DFT results

Q: What does vdW-DF give for a sheet of MoSe2 (180°-twisted bilayer, Se-on-Mo stacking)?
A: The electron affinity (EA) is 4.09 eV.

Task: estimate the rev-vdW-DF2 result for a sheet of Ge2SbBiSe5 (two layers, parallel, Se over Se) (remark: doubtful).
Answer: electron affinity (EA) 4.90 eV

Q: What does optB86b-vdW give for a sheet of WSeTe (bilayer, 180° twist, Se above a hollow site) (remark: doubtful)?
A: The electron affinity (EA) is 3.35 eV.

Q: What does PBEsol give for a sheet of MoSeTe (180°-twisted bilayer, Se-on-Mo stacking) (remark: doubtful)?
A: The electron affinity (EA) is 3.53 eV.